Simulation summary

Crystal, System, Method, Remark, Result
"Ge(111), with one H on each top Ge atom", "etch step (*Ge)3GeCl + Cl2(g) → (*Ge)2GeCl2 + *GeCl (Cl2 breaking the Ge-Ge back bond), 1.25 nm² cell", transition-state theory on HSE06-D3(BJ)//r2SCAN+rVV10, r2SCAN+rVV10 missed its lab check on barriers; a lower path may exist, decadic logarithm of the barrier-crossing frequency per vacant site in s⁻¹ from the gas at 1 Torr and 25 °C -10.5; decadic logarithm of the barrier-crossing frequency per vacant site in s⁻¹ from the gas at 1 Torr and 250 °C -4.8; decadic logarithm of the barrier-crossing frequency per vacant site in s⁻¹ from the gas at 1 Torr and 600 °C -1.7; log10(k/s⁻¹) for barrier crossing from the adsorbed state at 25 °C -4.7; log10(k/s⁻¹) for barrier crossing from the adsorbed state at 250 °C 2.6; log10(k/s⁻¹) for barrier crossing from the adsorbed state at 600 °C 6.4
α-cristobalite SiO2(101) with a single-silanol density of 4.9 nm⁻², "reaction Zn-O-H* + GaMe3 → Zn-O-GaMe2* + CH4 (next cycle's ligand exchange; following O-H* + ZnMe2 → O-ZnMe* + CH4 and then O-ZnMe* + H2O → O-Zn(OH)* + CH4; the grafted Zn is bonded to one O and one OH of the surface), simulation box cross-sectional area: 1.63 nm2", transition-state theory on RPBE//r2SCAN+rVV10, r2SCAN+rVV10 missed its lab check on barriers; a higher saddle may lie on the way; a lower path may exist, log10 of the number of barrier crossings per second per free site from the gas at 1 Torr and 100 °C -11.3; log10 of the number of barrier crossings per second per free site from the gas at 1 Torr and 200 °C -8.8; log10 of the number of barrier crossings per second per free site from the gas at 1 Torr and 300 °C -7.2; log10 of the number of barrier crossings per second per free site from the gas at 1 Torr and 400 °C -6.1; log10(k/s⁻¹) from the adsorbed state at 100 °C -0.7; log10(k/s⁻¹) from the adsorbed state at 200 °C 2.1